r²SCAN gives a (20-21)-oriented surface of Nb3C2N [#194] a surface energy of 2.08 J/m².

r²SCAN gives Ti2Nb3Co4CuGe5 [#119] a density of 7.58 g/cm³, an energy above competing phases of 4 meV/atom and a cohesive energy of 5.24 eV/atom.

r²SCAN predicts that MnBe2As2 [P-3m1] has a magnetic moment of 0.00 μB per atom.

r2SCAN+rVV10 gives CaMg(O2)2 [#14] a volume of 10.9 Å³ per atom.

Boltzmann equation in r2SCAN+U predicts that copper metagermanate (CuGeO3) [#14] has a share of the lattice thermal conductivity that is tunnelling between modes at 300 K by the Boltzmann equation in r2SCAN+U of 4.00 % and a mean width of the phonons, as a share of their frequency, at 300 K by the Boltzmann equation in r2SCAN+U of 1.20 %.

r²SCAN gives La2Si2O7 [C2/m] a density of 4.58 g/cm³, an energy above competing phases of 62 meV/atom and a cohesive energy of 6.80 eV/atom. As measured, La2Si2O7 (monoclinic, P21/c) has a density of 4.85 g/cm³.

r²SCAN gives CuZr2N3 [#166] a volume of 13.2 Å³ per atom.

r²SCAN gives a (211)-oriented surface of LiGa2Al [#123] a surface energy of 0.75 J/m².

r2SCANh gives Nb8SiO22 [#5] a calculated band gap of 3.63 eV.

r²SCAN predicts that Ta2Nb6O [#139] has a shear modulus of 69 GPa and a Young's modulus of 187 GPa.

Boltzmann equation in PET-MAD, on a structure that the potential relaxed and DFT didn't gives MgZnNBr [#61] (temperature: 300) a mean lattice thermal conductivity at 300 K by the Boltzmann equation in a learned potential of 1.19 W/(m K), a lattice thermal conductivity in its best direction at 300 K by the Boltzmann equation in a learned potential of 1.35 W/(m K), a lattice thermal conductivity in its worst direction at 300 K by the Boltzmann equation in a learned potential of 1.10 W/(m K), a ratio of the best direction's lattice thermal conductivity to the worst's at 300 K by the Boltzmann equation in a learned potential of 1.22, a mean lattice thermal conductivity with one isotope of each element at 300 K by the Boltzmann equation in a learned potential of 1.20 W/(m K) and a mean width of the phonons, as a share of their frequency, at 300 K by the Boltzmann equation in a learned potential of 4.29 %.

r2SCAN+D4 predicts that Ga3AlTeSe3 [P3m1] has a bulk modulus of 29 GPa.